Calculated properties

DFT-HSE06 predicts that ordered CdSe₀.₅Te₀.₅ (No. 156) has a V/N of 32.1 Å³ per atom.